Computed values

## cadmium magnesium zinc sulfide Cd₆MgZnS₈ in #6
PBE0 results
computed band gap: 3.09 eV